We ran HSE06 ΔSCF on r2SCAN+rVV10 geometries on an F atom (bonded to Xe) of intact adsorbed XeF2 on amorphous HfO₂ with 6.7 F atoms/nm² (coverage 0.84 per nm²) (remark: not checked against measurements; one small patch, and a learned potential made the glass; the surface is metastable, as it has a lower form; at best metastable, as a reacted form is lower; less sure, as electrons probably drifted into a level that the hole pulls down) and found that its F 1s core-electron binding energy shift (ΔCEBE) relative to F bound to Xe in an isolated XeF₂ molecule is -0.13 eV.